{"formula": "NpCeK2Te4", "sg": "P2/m, no. 10", "case": "recoil-free γ-ray resonance absorption by neptunium-237", "xc": "r2SCAN+rVV10", "δIS (Np, rel. to NpAl2) [mm/s]": 25}
{"formula": "MgV4O20P4", "sg": "P1, no. 1", "xc": "r2SCAN+U", "V 3d PDOS per atom integrated over occupied states": 2.9, "occupied V 3d band center relative to the valence band maximum [eV]": -4.77, "P 3p PDOS per atom integrated over occupied states": 1.0, "occupied P 3p band center relative to the valence band maximum [eV]": -6.85, "O 2p PDOS per atom integrated over occupied states": 4.9, "occupied O 2p band center relative to the valence band maximum [eV]": -4.54}